Calculated properties

Hf(SiH3)Cl2⁻ + Cl dissociation channel of electron attachment to an isolated Hf(SiH3)Cl3 molecule / ωB97M-V//ωB97X-D3(BJ) (remark: not checked against measurements; a ground state's spin is unsure) / thermochemical threshold E_th(0 K): 4.10 eV